Computed values

Ni2Cu4SiGeO10 (space group Cm, monoclinic) (+2.25% strain along the [001] axis, no transverse cell relaxation) was studied in PBEsol (remark: doubtful), where its strain energy equals 4.448 meV atom⁻¹ and its stress along the uniaxial loading direction (positive for tension) equals 5.401 GPa.
B2 PdTi (space group Pm-3m, cubic) was studied in r2SCAN, where its calculated electronic band gap equals 0.0 eV.